First-principles data

We ran r2SCAN on MnVHf (Amm2, No. 38) and found that its N(E_F) including spin-orbit coupling is 0.92 per eV per atom and its spin-orbit-corrected cohesive energy E_coh is 4.76 eV atom⁻¹.
When PaZrBr5 (P21/m) is calculated with r2SCAN+rVV10, the N(E_F) including spin-orbit coupling is 0.14 per eV per atom.